Crystal  Symmetry  System  Functional  Remark  Result  experiment
monoclinic ZrO2  P21/c  at 300 K  r2SCAN  -  median heat-carrier MFP 25 nm; median group velocity of heat-carrying phonons 3.6 km/s; median lifetime of heat-carrying phonons 6.3 ps  -
CdAsP  I212121  at 300 K  r2SCAN  -  phonon thermal conductivity 4.2 W/(m·K); lattice thermal conductivity without isotope scattering 4.3 W/(m·K); lattice thermal conductivity at a crystallite size of 100 nm 2.4 W/(m·K); lattice thermal diffusivity 2.6 mm²/s; heat capacity at constant volume (Cv) 1.60 MJ/(m³ K); heat-capacity-weighted mean anharmonic linewidth relative to frequency (%) 1.6  -
RbSbBrF₃  P1̄, #2  CB electrons  r²SCAN + spin-orbit coupling  -  S at carrier concentration 1e+18 cm⁻³ and T = 600 K -617 μV/K; S at carrier concentration 1e+19 cm⁻³ and T = 600 K -420 μV/K; S at carrier concentration 1e+20 cm⁻³ and T = 600 K -232 μV/K; S at carrier concentration 1e+21 cm⁻³ and T = 600 K -86 μV/K  -
CdTe (cadmium telluride)  P6₄22, #181  -  r²SCAN and r²SCAN+rVV10  -  n (E ⊥ c) 3.030; refractive index nc (E ∥ c) 3.372  CdTe (F-43m): refractive index = 2.67 (below the gap), refractive index = 2.69 (at 10000 nm, 298 K)
CdI2-type hafnium diselenide  -  hole carriers  HSE06 + spin-orbit coupling  -  S at carrier concentration 1e+18 cm⁻³ and T = 900 K 461 μV/K; S at carrier concentration 1e+19 cm⁻³ and T = 900 K 424 μV/K; S at carrier concentration 1e+20 cm⁻³ and T = 900 K 237 μV/K; S at carrier concentration 1e+21 cm⁻³ and T = 900 K 85 μV/K  -
double perovskite Sr₂DyNbO₆  -  300 K  r2SCAN  -  cubic-to-harmonic force ratio in percent at classical thermal displacements 15; 100 × τ_4ph⁻¹/τ_total⁻¹ for heat-carrying modes 12; tunnelling contribution as a percentage of thermal conductivity 17  -
Mg(BF₄)₂ (magnesium tetrafluoroborate)  C2/m, #12  hole carriers  r²SCAN + spin-orbit coupling  The holes are so heavy that they may hop rather than move in bands, which the calculation assumes  S at carrier concentration 1e+18 cm⁻³ and T = 900 K 915 μV/K; S at carrier concentration 1e+19 cm⁻³ and T = 900 K 717 μV/K; S at carrier concentration 1e+20 cm⁻³ and T = 900 K 518 μV/K; S at carrier concentration 1e+21 cm⁻³ and T = 900 K 322 μV/K  -
Mg₃Ir  P6₃cm, #185  -  PBEsol + spin-orbit coupling  -  high-energy cut-off of the phonon spectrum 43 meV  -